DFT results

pyrite-type MgSe2 (space group Pa-3, No. 205) was studied in DD-r²SCANH with spin-orbit coupling, where its theoretical band gap equals 2.98 eV.